| Compound | Space group | Theory | Remark | Mean electron mass [m_e] |
|---|---|---|---|---|
| SnBiTe3 | R-3 | r2SCAN+D3(BJ)-ATM | - | 0.10 |
| CsBrCl₂ | P6₃/mmc | PBEsol | - | 1.49 |
| Ba₂CdO₃ | Immm | r2SCAN | - | 0.38 |
| ordered RbLiSe₀.₅Te₀.₅ | P4mm | r2SCAN | - | 0.28 |
| Rb₂ZnSe₂ | Ibam | PBEsol | - | 0.22 |
| ordered RbIn₀.₅Al₀.₅S₂ | P2/m | optPBE-vdW | - | 0.37 |
| Cs₂Na₂PoTe | Imma | r2SCAN | - | 0.23 |
| La4Te3SeS2 | Pm | r2SCAN+D3(BJ) | - | 0.61 |
| KBaBi | F-43m | AM05 | - | 0.19 |
| CsCN | Pmmn | HSE06 | - | 0.90 |
| ordered Na₀.₇₅Li₀.₂₅HSe | P1 | r2SCAN+D3(BJ) | - | 0.39 |
| ordered GaP₀.₃₇₅As₀.₅Sb₀.₁₂₅ | Pm | PBEsol+D3 | doubtful: the gap is so narrow that the bands may be inverted | 0.04 |
| ordered Rb₀.₅Cs₀.₂₅K₀.₂₅AgTe | C2/m | r2SCAN | - | 0.11 |
| SnPtO4 | I41md | r2SCAN-L | - | 0.46 |
| LiN₃ | R3̄m | r2SCAN+D4 | - | 1.58 |
| Cs₂PbBr₄ | C2/m | r2SCAN+rVV10 | - | 0.67 |
| BeAl2SiAs4 | I-42m | mBJ | doubtful | 0.37 |
| Ca₂AgAlS₄ | I4̄2m | r2SCAN+D3(BJ) | - | 0.30 |
| CaPbF₆ | R3̄ | vdW-DF-cx | - | 1.07 |
| YTlGeI₆ | P312 | HSE06 | - | 0.73 |
| InB3N4 | Cm | LDA | - | 0.38 |
| Ag₂CdSiS₃Se | Cm | r2SCAN | - | 0.19 |
| BiPTe₂S | P2/m | r2SCAN+D3(BJ) | doubtful: the gap is so narrow that the bands may be inverted | 0.11 |
| ordered MgSe₀.₅Te₀.₅ | P4/mmm | rMS-RPBEl | - | 0.25 |